Calculations on the LaSeO3F(010) surface [P21/m, No. 11] (slab thickness = 14.7 Å) with r²SCAN (remark: doubtful: the cells may differ in a second way, such as a distortion that only some of them made, so their differences needn't come from the stated change) yield a calculated energy band gap of 4.5 eV.
With HSE12s, we obtain for lanthanum scandium selenide (LaScSe2) [R-3m, No. 166] a calculated energy band gap of 0.0 eV.
With r2SCAN+rVV10, we obtain for Hf3ZrIr4Ni4 intermetallic [Cm, No. 8] a calculated energy band gap of 0.0 eV.
Calculations on the (110) surface of TaMoN [P4/nmm] (6.5 Å film) with HSE06 yield a calculated energy band gap of 0.0 eV.
Calculations on Sn2Ge2SeTe3 [Cm, No. 8] with HSE06 yield a calculated energy band gap of 0.5 eV.
Calculations on the (10-10) surface of Nb2V3Al intermetallic [P63/mmc, No. 194] (slab thickness = 4.2 Å) with PBEsol yield a calculated energy band gap of 0.0 eV.
With r²SCAN, we obtain for the (010) surface of Ca2ZrO4 [Pbam] (14.7 Å film) a calculated energy band gap of 3.9 eV.
Calculations on the (10-10) surface of Sc3IrGa5 intermetallic [P-62m, No. 189] (slab thickness = 5.7 Å) with HISS yield a calculated energy band gap of 0.0 eV.
Calculations on Y3ZnAg2 intermetallic [P-3m1, No. 164] with r²SCAN yield a calculated energy band gap of 0.0 eV.
With r²SCAN, we obtain for the (010) surface of MnNi3Ga intermetallic [C2/c, No. 15] (slab thickness = 12.9 Å) a calculated energy band gap of 0.0 eV.
With HSE06, we obtain for the (100) surface of manganese copper sulfide (MnCu4S5) [I-4, No. 82] (slab thickness = 16.2 Å) a calculated energy band gap of 0.0 eV.
Calculations on the (100) surface of beryllium cadmium telluride (BeCd4Te5) [Imm2, No. 44] (slab thickness = 4.4 Å) with HSE06 yield a calculated energy band gap of 2.9 eV.
Calculations on TaIrCu4 intermetallic [F-43m, No. 216] with PBEsol yield a calculated energy band gap of 0.0 eV.
With evGW0@r2SCAN, we obtain for barium calcium titanium oxide (BaCaTi2O6) [Pmm2, No. 25] a calculated energy band gap of 4.4 eV.
With r2SCAN+SOC, we obtain for the (11-20) surface of Nb4W2Mo3 [P-3m1] (9.0 Å film) a calculated energy band gap of 0.0 eV.
With HSE06, we obtain for Sn3Ge3Si4 [Imm2] a calculated energy band gap of 0.5 eV.
Calculations on PbSnIn2Au8Sb4 [Cmmm, No. 65] with WC yield a calculated energy band gap of 0.0 eV.
Calculations on the (100) surface of CrRh intermetallic [Cmmm, No. 65] (slab thickness = 8.6 Å) with mBEEF yield a calculated energy band gap of 0.0 eV.
Calculations on Y6Rh2Al5InGe4 [Amm2] with PBEsol yield a calculated energy band gap of 0.0 eV.
With HSE12, we obtain for yttrium scandium germanide (YScGe2) [Pmc21, No. 26] a calculated energy band gap of 0.0 eV.
Calculations on the (101) surface of hafnium aluminum phosphide (Hf4AlP) [P4/mcc, No. 124] (slab thickness = 8.2 Å) with r²SCAN yield a calculated energy band gap of 0.0 eV.
Calculations on the (11-20) surface of hafnium tantalum molybdenum carbide (HfTa2MoC3) [R3m, No. 160] (slab thickness = 7.8 Å) with HSE06 yield a calculated energy band gap of 0.0 eV.
Calculations on HgS [C2] with DD-r2SCANH yield a calculated energy band gap of 2.2 eV. Measurements on HgS (P3121) find a band gap of 2.1 eV (red form).
With HSE06, we obtain for a (101) film of CoIn2 (about 8 Å thick) a calculated energy band gap of 0.0 eV.